DFT results

the elementary step CH2CCHC(CH2)O* + O* → CH2C(O)CHCCH* + OH* on Mo(110) was studied in rev-vdW-DF2, where its length of the breaking C-H bond in the transition state equals 1.50 Å, its forming H-O bond distance at the TS equals 1.24 Å, its abs(ν_imag) at the TS, rigid slab equals 1452 cm-1, its net adsorbate charge at the transition state from Bader analysis equals -2.84 e and its zero-point energy correction to the forward activation energy equals -0.14 eV. the elementary step CH2CNC* + O* → CHCNC* + OH* on Ru(10-15) was studied in rev-vdW-DF2, where its length of the breaking C-H bond in the transition state equals 1.51 Å, its forming H-O bond distance at the TS equals 1.26 Å, its abs(ν_imag) at the TS, rigid slab equals 1550 cm-1, its net adsorbate charge at the transition state from Bader analysis equals -1.61 e and its zero-point energy correction to the forward activation energy equals -0.19 eV.